crystal & case & functional & remark & Bader charge on Ga in the ground state [e] & final-state Bader charge of Ga, including the core-hole charge [e] & increase in the adsorbate's Bader electron population with the core hole (an overestimate of the charge transfer) \\
\hline
pristine GaAs(110) & Ga atom (in C4H10Ga; bonded to 2 C, and to 2 As of the surface) of reacted GaEt3 (split into C4H10Ga (on As) and C2H5 (on Ga)), surface concentration Γ = 0.74 nm⁻² & r²SCAN on r²SCAN+rVV10 geometries & other products may be lower & 1.07 & 1.12 & 0.59 \\